Calculated properties

Crystal & Symmetry & Case & Functional & Remark & Result \\
\hline
interface between BaLa and SiO$_{2}$ & - & - & DFT-r2SCAN & a learned potential made the glass & WF_eff 2.68 eV; metal work function after separation from the dielectric 2.31 eV \\
hexagonal Co (0001) on a hcp Lu (10$\bar{1}$0) substrate & - & - & r2SCAN+rVV10 & - & work of separation per unit area 3.59 J/m^2; shortest nearest-neighbour distance across the interface 2.53 angstrom; contact potential difference (CPD) 1.43 eV \\
In0.4375Ga0.5625As0.5625P0.4375/Al0.375Ga0.625As on GaAs(001) & - & - & HSE06 with spin–orbit coupling & - & conduction-band offset (Al$_{0.375}$Ga$_{0.625}$As minus In$_{0.4375}$Ga$_{0.5625}$As$_{0.5625}$P$_{0.4375}$) 0.412 eV; valence-band offset (In$_{0.4375}$Ga$_{0.5625}$As$_{0.5625}$P$_{0.4375}$ minus Al$_{0.375}$Ga$_{0.625}$As) 0.119 eV; theoretical band gap E$_{g}$ of In$_{0.4375}$Ga$_{0.5625}$As$_{0.5625}$P$_{0.4375}$ 1.28 eV; theoretical band gap E$_{g}$ of Al$_{0.375}$Ga$_{0.625}$As 1.81 eV \\
NbW$_{9}$ & R$\bar{3}$m & (11$\bar{2}$6) surface & DFT-r2SCAN & - & work function 4.08 eV \\
Ta$_{4}$NiP & Pmc2$_{1}$ & - & DFT-r2SCAN & - & mean atomic volume 15.6 Å^3/atom \\
rhombohedral KLaO$_{2}$ (10$\bar{1}$4) on a monoclinic TaON (100) substrate & - & - & r2SCAN+rVV10 with HSE06 band edges & - & valence-band offset (KLaO$_{2}$ minus TaON) 0.599 eV; conduction-band offset (KLaO$_{2}$ minus TaON) 2.65 eV \\
monoclinic HfZrO$_{4}$ (001) [ferroelectric hafnia (100)] on a trigonal Ge$_{2}$Sb$_{2}$Te$_{5}$ (0001) substrate & - & - & r2SCAN+rVV10 with HSE06 band edges & - & valence-band offset (HfZrO$_{4}$ minus Ge$_{2}$Sb$_{2}$Te$_{5}$) -4.01 eV; conduction-band offset (HfZrO$_{4}$ minus Ge$_{2}$Sb$_{2}$Te$_{5}$) 1.38 eV \\
PtO$_{2}$/SnS$_{2}$ van der Waals heterostructure & - & - & r2SCAN+rVV10 with HSE06 band edges & - & conduction-band offset (PtO$_{2}$ minus SnS$_{2}$) 0.190 eV \\